{"formula": "a free-standing (100) film of 3 cation layers cut from tetragonal (P42/nmc) HfO2", "case": "indexed on a 3.6 × 3.6 × 5.2 Å cell, bare", "xc": "HSE06 on r2SCAN+rVV10 geometries", "remark": "not checked against measurements; the film left that phase as it relaxed, and what it became depends on the search; the k-mesh can miss a band edge", "ionisation potential referenced to the higher of the two faces' vacuum levels [eV]": 8.66, "lower of the two faces' vacuum levels minus the valence band edge energy [eV]": 8.12, "electron affinity (EA) at the higher-vacuum-level face [eV]": 2.86, "electron affinity relative to the lower of the film's two vacuum levels [eV]": 2.32, "theoretical energy band gap (counting any surface states) [eV]": 5.80}
{"formula": "unsupported ultrathin film of rutile-phase TiO2 (P42/mnm) consisting of 10 cation planes parallel to (001)", "case": "2×2 cell, on both faces each of 2 O replaced by 2 Cl, 84 Å² cell", "xc": "one-shot HSE06 on r2SCAN+rVV10 orbitals and geometries", "remark": "this method missed its lab check; the k-mesh can miss a band edge", "ionisation energy from the bulk band edge (mean of both faces) [eV]": 8.81}
{"formula": "freestanding HfO2 membrane with (010) faces and 6 cation layers, derived from the polar oIII polymorph (Pca2_1)", "case": "polar axis c, 2×1 cell, bare, doped with 2 Gd for Hf and 1 O vacancy per 53 Å² cell, dopants in the outermost cation layer at the face with the higher vacuum level before doping", "xc": "one-shot HSE06 on r2SCAN+rVV10 orbitals and geometries", "remark": "not checked against measurements; the k-mesh can miss a band edge; 4f levels left out", "ionisation potential at the surface with the higher vacuum level before doping [eV]": 7.02, "ionization potential, face with the lower vacuum level before doping [eV]": 8.89, "electron affinity at the face with the higher pre-doping vacuum level [eV]": 2.34, "electron affinity at the face with the lower vacuum level before doping [eV]": 4.21, "theoretical energy band gap (counting any surface states) [eV]": 4.68}
{"formula": "a free-standing (011) film of 8 cation layers cut from non-polar orthorhombic (Pbcn) Hf0.5Zr0.5O2", "case": "indexed on a 4.9 × 5.7 × 5.2 Å cell, Hf and Zr in alternate planes, with 2 H2O taken up on each face per 38 Å² cell", "xc": "r2SCAN+rVV10", "remark": "the same calculation in HSE06 missed its lab check; it may have no barrier to the lower form; sensitive to the arrangement of H; only metastable; the k-mesh can miss a band edge", "bulk-based ionization potential (IP) of the surface with higher E_vac [eV]": 7.34, "IP (bulk VBM, lower-vacuum-level side) [eV]": 7.23}
{"formula": "isolated slab with 6 metal-atom layers built from bulk P21/c Hf0.5Zr0.5O2 in the (-111) orientation", "case": "Hf and Zr in alternate planes, bare, 1 Mg on Hf sites and 1 O vacancy per 44 Å² cell, dopants in the outermost cation layer", "xc": "r2SCAN+rVV10", "remark": "not checked against measurements; the k-mesh can miss a band edge", "IP (surface near the dopants) [eV]": 6.57, "ionization energy at the surface far from the dopants [eV]": 6.83, "electron affinity Eea of the film face nearer the dopant atoms [eV]": 2.62, "EA (far face) [eV]": 2.88, "theoretical energy band gap (counting any surface states) [eV]": 3.95}
{"formula": "isolated slab with 6 metal-atom layers built from bulk P21/c HfO2 in the (-111) orientation", "case": "with 2 H2O taken up on each face, doped with 1 Al for Hf and 1 interstitial H per 44 Å² cell, dopants in the second cation layer", "xc": "r2SCAN+rVV10", "remark": "not checked against measurements; sensitive to the arrangement of H; the k-mesh can miss a band edge", "IP (surface near the dopants) [eV]": 6.41, "ionization energy at the surface far from the dopants [eV]": 6.54, "electron affinity Eea of the film face nearer the dopant atoms [eV]": 1.79, "EA (far face) [eV]": 1.92, "theoretical energy band gap (counting any surface states) [eV]": 4.62}
{"formula": "freestanding Hf0.5Zr0.5O2 membrane with (111) faces and 6 cation layers, derived from the polar oIII polymorph (Pca2_1)", "case": "polar axis c, Hf and Zr in alternate planes, with 1 × (OH⁻ added on the positive face and H⁺ added on the negative face), doped with 2 Gd for Hf and 1 O vacancy per 45 Å² cell, dopants in the outermost cation layer at the polarization's positive face", "xc": "one-shot HSE06 on r2SCAN+rVV10 orbitals and geometries", "remark": "not checked against measurements; includes a lasting rearrangement of the host; sensitive to the arrangement of H; the k-mesh can miss a band edge; 4f levels left out", "ionization energy at the positive polar face [eV]": 6.77, "ionisation potential at the negatively polarised face [eV]": 7.03, "EA of the positively polarized surface [eV]": 1.15, "electron affinity (negative polarization face) [eV]": 1.41, "theoretical energy band gap (counting any surface states) [eV]": 5.62}
{"formula": "a free-standing (0001) film of 6 cation layers cut from hexagonal (P-3m1) La2O3", "case": "indexed on a 3.9 × 3.9 × 6.1 Å cell, 2×2 cell, bare, doped with 1 Lu for La per 53 Å² cell, dopants in the outermost cation layer", "xc": "one-shot HSE06 on r2SCAN+rVV10 orbitals and geometries", "remark": "not checked against measurements; the k-mesh can miss a band edge; 4f levels left out", "IP (surface near the dopants) [eV]": 6.16, "ionization energy at the surface far from the dopants [eV]": 6.34, "electron affinity Eea of the film face nearer the dopant atoms [eV]": 1.15, "EA (far face) [eV]": 1.33, "theoretical energy band gap (counting any surface states) [eV]": 5.01}
{"formula": "free-standing ZrO2 slab (parent phase: antipolar orthorhombic Pbca, orientation: (001), cation layers: 6)", "case": "bare slab, Gd-doped in the central layers, 2 Zr replaced and 1 O removed per 53 Å² cell, indexed to a 10.1 × 5.3 × 5.1 Å cell", "xc": "r2SCAN+rVV10", "remark": "not checked against measurements; the doped film is only metastable; the k-mesh can miss a band edge; 4f levels left out", "ionisation potential referenced to the higher of the two faces' vacuum levels [eV]": 6.95, "lower of the two faces' vacuum levels minus the valence band edge energy [eV]": 6.53, "electron affinity (EA) at the higher-vacuum-level face [eV]": 3.09, "electron affinity relative to the lower of the film's two vacuum levels [eV]": 2.67, "theoretical energy band gap (counting any surface states) [eV]": 3.86}
{"formula": "P-3m1 hexagonal La2O3 (01-11) film, free-standing, 6 cation layers", "case": "planes indexed in a 3.9 × 3.9 × 6.1 Å lattice, strained by +2% along both in-plane axes, bare surfaces", "xc": "r2SCAN+rVV10", "remark": "the same calculation in HSE06 missed its lab check; the k-mesh can miss a band edge", "ionisation energy from the bulk band edge (mean of both faces) [eV]": 5.12}
{"formula": "unsupported ultrathin film of rutile-phase SnO2 (P42/mnm) consisting of 6 cation planes parallel to (110)", "case": "dopants in the second cation layer: 2 Al for Sn and 1 O vacancy in a bare 2×1 cell of 43 Å²", "xc": "one-shot HSE06 on r2SCAN+rVV10 orbitals and geometries", "remark": "not checked against measurements; the k-mesh can miss a band edge", "IP (surface near the dopants) [eV]": 8.62, "ionization energy at the surface far from the dopants [eV]": 8.57, "electron affinity Eea of the film face nearer the dopant atoms [eV]": 6.27, "EA (far face) [eV]": 6.22, "theoretical energy band gap (counting any surface states) [eV]": 2.35}
{"formula": "freestanding ZrO2 membrane with (001) faces and 2 cation layers, derived from the polar oIII polymorph (Pca2_1)", "case": "top and bottom surfaces each with 2 adsorbed H2O per 27 Å² cell, polar direction c", "xc": "r2SCAN+rVV10", "remark": "not checked against measurements; it may have no barrier to the lower form; sensitive to the arrangement of H; only metastable; the k-mesh can miss a band edge", "ionization energy at the positive polar face [eV]": 5.60, "ionisation potential at the negatively polarised face [eV]": 5.86, "EA of the positively polarized surface [eV]": 1.16, "electron affinity (negative polarization face) [eV]": 1.42, "theoretical energy band gap (counting any surface states) [eV]": 4.44}